r2SCAN meta-GGA run on substitutional F at the O site in amorphous InGaZnO₄, charge +1, as a fluoride ion, with F bonded to Zn at 2.09 Å, Ga at 2.19 Å, In at 2.20 Å (remark: a learned potential made the glass) finished: highest harmonic vibrational frequency of the defect atoms (host fixed) = 342 cm^-1, q_Bader of that F = -0.79 e